compound	symmetry	case	theory	result
monoclinic Mg₂Pb₅S₅Se₂	#8	-1% uniaxial deformation along [010]	GGA-PBEsol	hole effective mass (harmonic mean over directions) 0.261 m_e; strain energy 0.523 meV atom⁻¹; axial stress under uniaxial loading (tensile positive) -0.649 GPa
rhombohedral CdAt₂	#166	-	r2SCAN+rVV10	density ρ 7.619 g/cc; mean nearest-neighbor separation 3.085 Å; lattice parameter a 4.353 Å; c lattice constant 42.42 Å; average distance from the Cd site to its 6 nearest neighbors 3.085 Å